First-principles data

Compound, Case, Method, Remark, Bader charge of the reacting O atom at the transition state [e], Bader charge of the reacting I atom at the transition state [e]
"methylated amorphous SiO2 (a model of SiOCH), with 2.8 Si-CH3 and 1.4 OH per nm²", "reaction O-[C3H9Si]* + SiH2I2 → O-SiH2I* + [C3H9Si]I at a full inhibitor layer of (dimethylamino)trimethylsilane (bound by SiMe3(NMe2) + H* → SiC3H9* + C2H7N; 0.7 per nm²), 1.45 nm² cell", r²SCAN+rVV10, one patch of a glass that a learned potential made; the slab may have a lower form, -1.66, -0.48